r²SCAN on r²SCAN+rVV10 geometries run on a free-standing (101) film of 3 cation layers cut from tetragonal (P42/nmc) HfO2, indexed on a 3.6 × 3.6 × 5.2 Å cell, with 4 H2O taken up on each face per 45 Å² cell (remark: not checked against measurements) finished: bulk energy of the parent phase with respect to monoclinic P21/c bulk = 147.5 meV per cation
one-shot HSE06 on r²SCAN+rVV10 orbitals and geometries run on free-standing (101) slab of polar orthorhombic (Pca21) Hf0.5Zr0.5O2 with 4 cation layers, polar c axis, alternating Hf/Zr planes, (1×2) surface cell, 1 O²⁻ added to the positive face and as many removed from the negative face per 74 Å² (remark: not checked against measurements) finished: bulk energy of the parent phase with respect to monoclinic P21/c bulk = 66.1 meV per cation
one-shot HSE06 on r²SCAN+rVV10 orbitals and geometries run on slab model of the tetragonal ZrO2 (110) surface (P42/nmc, free-standing, 7 cation layers), 3.6 x 3.6 x 5.2 Å reference cell for hkl, uncovered surfaces (remark: not checked against measurements) finished: bulk energy of the parent phase with respect to monoclinic P21/c bulk = 96.6 meV per cation